Simulation summary

PET-MAD-S 1.6 (machine-learned potential) predicts that the yttrium scandium aluminum nitride YScAlN3 (space group Imm2, no. 44) (+3.6% isotropic strain within the (001) plane) has an energy relative to the unstrained cell of 37.87 meV/atom and a mean in-plane stress, positive in tension of 13.84 GPa. GGA-PBEsol predicts that sphalerite (zinc(II) sulfide) has a mean electronic relative permittivity of 6.090, a long-wavelength refractive index (mean over directions) of 2.468 and a birefringence (extraordinary less ordinary index) of 0.000. Experimentally, ZnS (F-43m) has an electronic permittivity of 5.15 (zincblende) and a refractive index of 2.37 (sphalerite, at 589 nm). Experimentally, ZnS (wurtzite, P63mc) has a size of the birefringence of 0.004 (single crystal, at 1400 nm).